Simulation summary

Formula; System; Theory; Shortest bond length of Lu at its most favorable position at the domain wall [angstrom]; Lu Bader charge at the energetically favoured wall site [e]; Distance from Lu to its nearest bonded neighbour in the preferred domain [angstrom]; Bader charge on Lu in the energetically favoured domain [e]
Lu dopant on the Ga sublattice at the (21-30)-plane 180° domain wall in wurtzite GaN; IDB* domain wall, kink-to-kink distance 2½ cells, step carried by the kinks already present, charge state q = 0, planar defect density of 1 per 87 Å² of wall; r2SCAN+rVV10; 2.12; 1.96; 2.13; 1.95
Lu dopant on the Al sublattice at the (21-30)-plane 180° domain wall in wurtzite AlN; IDB* domain wall, kink-to-kink distance 2½ cells, step carried by the kinks already present, charge state q = 0, planar defect density of 1 per 82 Å² of wall; r2SCAN+rVV10; 2.11; 1.93; 2.11; 1.93